Calculated properties

ordered K1.25Na0.75MoO4 [P1, No. 1], K_Na center, site 1a at 0.34 0.67 0.68 by r2SCAN with HSE06 band edges -> zero-phonon line (ZPL) for electron capture at q = +1 4.74 eV, Franck-Condon shift d_FC for capture of an electron by a center of charge +1 2.04 eV, average vibrational quantum for electron capture by a centre of charge +1 47 meV, classical electron capture barrier for charge state +1 0.90 eV, emission maximum assuming radiative electron capture by a center of charge +1 2.70 eV, emission FWHM at 300 K for electron capture in charge state +1 0.86 eV
BiBaO2I [Cmcm, No. 63], (010) surface plane, terminated by half a plane of I, with Ba and Bi beneath, from the bulk band edges by HSE06 -> conduction band minimum below the vacuum level 3.11 eV
FeNi [C2/m], (001) surface, ending in Ni over Fe by r2SCAN -> vacuum work function 4.58 eV
ordered In1.75Ga0.25O3 [C2/c, No. 15], (21-1) surface plane, terminated by 3 O, with 2 O beneath, from the bulk band edges by r2SCAN -> VBM depth below vacuum 6.85 eV